- sinoite (disilicon dinitride oxide), V_O center, spin-polarized, total moment 1 μB at charge state +1 and 0 μB at charge state 0: DFT-r2SCAN (remark: one charge is never the lowest (negative U); from an extrapolated curve; such values missed their lab check) Franck–Condon relaxation energy in charge state +1 after a vertical transition from charge state 0 1.05 eV, Huang–Rhys S of the final charge state +1 after a vertical transition at the geometry of charge state 0 27
- H/Si(100)-(2×1) (1 ML, one H per dimer atom), Co atom (in C3CoNO4; bonded to 3 C and N) of reacted Co(CO)3(NO) (inserted into a surface Si-Si bond), adsorbed at an areal density of 0.85/nm²: r²SCAN ΔSCF on r²SCAN+rVV10 geometries (remark: not checked against measurements; other products may be lower; less sure, as electrons probably drifted into a level that the hole pulls down; less sure for a transition metal in a compound) Co 2p3/2 BE relative to that of Co coordinated to N and 3 C in Co(CO)3(NO) vapor -2.46 eV, final-state (screening) part of the Co 2p3/2 shift (relative to Co bonded to N and 3 C in gaseous Co(CO)3(NO)) -1.96 eV